| Compound | Symmetry | System | Method | Result |
|---|---|---|---|---|
| La3ScSn12 | P4/mmm | neutral Sn vacancy (site 3 of 5), 32-atom cell | PBEsol | density of states N(E) averaged over approximately E_F ± 0.4 eV 0.561 states/eV per atom |
| KAuCdS2 | P2/c | (010) surface, 21.4 Å film | HISS | conduction band minimum below the vacuum level 2.4 eV |